First-principles data

m-hafnium dioxide, F_i-H_i associate, total magnetic moment 1 μB for q = -1 and 0 μB for q = -2, metastable configuration at q = -1
functional: HISS
remark: one charge is never the lowest (negative U); the pair isn't bound at some charges; such values missed their lab check
emission width at 0 K (electron capture at charge -1): 0.69 eV